Task: estimate the HSE06 ΔSCF on r2SCAN+rVV10 geometries result for an Al atom (bonded to H and 2 C, and to O of the surface) of intact adsorbed AlHMe2 on a-Al2O3 (7.2 OH/nm²) (coverage 0.90 per nm²) (remark: its lab check passed, but had no case like this; one small patch, and a learned potential made the glass; the surface is metastable, as it has a lower form; a bond of the surface opens).
Answer: Al 2p3/2 binding energy shift relative to the substrate peak -1.53 eV